Relaxed structures from a DFT study of O at the asymmetric 104° grain boundary (2 -3 5)/(-1 0 -1) in MnP-type NiSi

They can include metastable forms and reference structures, such as a clean host or a free molecule. Learned potentials proposed many of the starting structures, and made any amorphous part.

The guest in the perfect crystal (Ni72OSi72), relaxed in r2SCAN:
145
Lattice="12.5625 0 0 3.4663 12.0748 0 0.1865 -5.8063 11.2966" pbc="T T T"
Si 12.638 1.294 0.402
Si 2.793 3.286 0.377
Si 5.464 5.275 0.366
Si 8.118 7.293 0.377
Si 10.791 9.284 0.37
Si 13.44 11.303 0.376
Si 5.46 -0.32 0.96
Si 8.128 1.697 0.981
Si 10.807 3.72 0.993
Si 13.493 5.741 0.985
Si 3.609 7.75 0.966
Ni 7.745 -0.573 1.145
Ni 10.411 1.445 1.147
Ni 13.103 3.476 1.148
Ni 3.218 5.485 1.147
Ni 6.776 3.499 1.197
Ni 9.45 5.524 1.201
Ni 5.865 7.451 1.19
Ni 12.135 7.535 1.205
Ni 8.59 9.504 1.189
Ni 1.396 -0.453 1.331
Ni 4.19 1.548 1.269
Ni 14.726 9.485 1.271
Si 6.284 9.735 1.314
Ni 9.963 -0.751 2.648
Ni 3.787 -0.743 2.577
Ni 6.42 1.22 2.566
Ni 9.073 3.227 2.553
Ni 2.779 3.306 2.646
Ni 11.752 5.248 2.556
Ni 5.443 5.282 2.636
Ni 8.106 7.306 2.636
Ni 14.42 7.253 2.57
Ni 4.481 9.249 2.579
Ni 10.787 9.309 2.64
Ni 12.647 1.288 2.66
Si 12.248 -0.993 2.79
Si 2.389 1.042 2.793
Si 5.074 3.04 2.818
Si 7.723 5.035 2.771
Si 10.39 7.045 2.776
Si 13.045 9.049 2.821
Si 7.732 -0.542 3.414
Si 10.4 1.471 3.411
Si 13.086 3.494 3.411
Si 3.193 5.507 3.415
Si 5.849 7.491 3.434
Si 8.555 9.528 3.434
Si 2.564 -1.998 4.124
Si 5.278 -0.004 4.15
Si 7.92 2.001 4.123
Si 10.583 4.009 4.115
Si 13.248 6.025 4.118
Si 3.357 8.014 4.137
Si 10.603 -1.568 4.765
Si 13.287 0.441 4.767
Si 3.391 2.478 4.772
Si 6.06 4.473 4.762
Si 8.708 6.489 4.767
Si 11.398 8.485 4.764
Ni 0.325 -1.824 4.911
Ni 3.013 0.206 4.908
Ni 5.674 2.204 4.919
Ni 8.346 4.224 4.902
Ni 10.995 6.223 4.904
Ni 13.683 8.237 4.923
Ni 6.59 -1.781 4.986
Ni 9.245 0.234 4.975
Ni 11.925 2.24 4.955
Ni 14.59 4.269 4.967
Ni 4.692 6.269 4.984
Ni 7.361 8.296 4.955
Ni 8.876 -2.061 6.334
Ni 11.552 -0.044 6.328
Ni 1.66 1.978 6.33
Ni 4.371 4.013 6.347
Ni 6.962 5.97 6.339
Ni 9.668 8.014 6.327
Ni 2.56 -1.985 6.372
Ni 5.241 0.007 6.398
Ni 7.924 1.999 6.371
Ni 10.577 4.025 6.377
Ni 13.224 6.046 6.369
Ni 15.91 8.062 6.381
Si 4.846 -2.258 6.535
Si 7.524 -0.261 6.547
Si 10.207 1.758 6.536
Si 12.859 3.771 6.53
Si 2.947 5.778 6.532
Si 5.653 7.821 6.527
Si 8.328 4.239 7.147
Si 12.883 -1.792 7.177
Si 2.992 0.212 7.165
Si 5.658 2.229 7.163
Si 10.996 6.242 7.16
Si 13.658 8.255 7.185
Si 7.708 -3.291 7.891
Si 10.383 -1.272 7.89
Si 13.059 0.741 7.887
Si 3.184 2.738 7.867
Si 8.513 6.754 7.862
Si 5.815 4.795 8.082
Si 3.947 7.271 8.413
Si 3.193 -2.777 8.497
Si 5.865 -0.82 8.525
Si 8.551 1.167 8.505
Si 11.195 3.199 8.513
Si 13.813 5.221 8.498
Ni 7.213 2.95 8.609
Ni 3.484 4.895 8.612
Ni 6.359 7.06 8.607
Ni 5.469 -3.093 8.667
Ni 11.711 -3.029 8.729
Ni 8.143 -1.08 8.681
Ni 1.836 -1.005 8.731
Ni 10.82 0.939 8.678
Ni 4.5 0.966 8.714
Ni 13.485 2.948 8.67
Ni 9.853 5 8.707
Ni 12.482 7.013 8.729
Ni 1.479 -3.278 10.093
Ni 4.148 -1.292 10.099
Ni 6.806 0.732 10.108
Ni 3.234 2.744 10.141
Ni 9.449 2.719 10.108
Ni 12.12 4.712 10.1
Ni 8.496 6.708 10.135
Ni 14.768 6.734 10.094
Ni 7.713 -3.279 10.153
Ni 10.38 -1.267 10.158
Ni 13.048 0.74 10.153
Ni 4.716 6.252 10.156
Si 9.994 -3.536 10.308
Si 12.666 -1.523 10.312
Si 2.782 0.499 10.312
Si 5.532 2.585 10.256
Si 8.017 4.457 10.258
Si 10.776 6.519 10.308
Si 5.474 -3.082 10.919
Si 8.13 -1.06 10.941
Si 10.804 0.953 10.941
Si 13.479 2.945 10.922
O 6.374 4.051 10.889
Si 2.987 -4.956 10.994
Si 3.406 4.822 10.997
